Computed values

Within r2SCAN+rVV10, MgScAu4Al2 (R-3m, #166) is found to have a density of states within about 0.4 eV of the Fermi energy of 0.372 states/eV per atom.
Neutral antisite Ga on the Ag sublattice (GaAg) in La2AgGa2 (C2/m, #12) (30-atom simulation cell) was studied in hybrid DFT (HSE06), where its density of states within about 0.4 eV of the Fermi energy equals 0.571 states/eV per atom.
Fe3O4 (Fd-3m) was studied in DFT (r2SCAN), where its density of states within about 0.4 eV of the Fermi energy equals 0.474 states/eV per atom, its degree of spin polarisation around EF equals -99.89 % and its max. atomic spin moment ms equals 3.962 Bohr magnetons. Experimentally, Fe3O4 (Fd-3m) has an ordered moment of 4 μB (powder, for Fe, 298 K, A (tetrahedral) site, room temperature uncertain).
Nb5WPtAl (Pmm2) was studied in vdW-DF, where its density of states within about 0.4 eV of the Fermi energy equals 1.155 states/eV per atom.
Sr2AgZn (P4/mmm, #123) was studied in r2SCAN+SOC, where its density of states within about 0.4 eV of the Fermi energy equals 0.718 states/eV per atom.
Within hybrid DFT (HSE06), a Sb dopant on a Nb site (SbNb) (site 2 of 3) in Nb3WSeTe7 (Cm, #8) (1 in every 9 substituted) is found to have a density of states within about 0.4 eV of the Fermi energy of 0.464 states/eV per atom.
Within mBEEF, a Mo dopant on a Mn site (MoMn) in La2MnIr3P4 (P-4m2, #115) (1 in every 4 substituted) is found to have a density of states within about 0.4 eV of the Fermi energy of 0.414 states/eV per atom, a degree of spin polarisation around EF of 3.40 %, a total spin magnetic moment of the cell of 11.61 Bohr magnetons and a max. atomic spin moment ms of 3.823 Bohr magnetons.
Within BEEF-vdW, a Si dopant on a Nb site (SiNb) (next to 5 Au and 9 Nb) in Nb3Au2 (I4/mmm, #139) (6.67% Si doping) is found to have a density of states within about 0.4 eV of the Fermi energy of 0.676 states/eV per atom.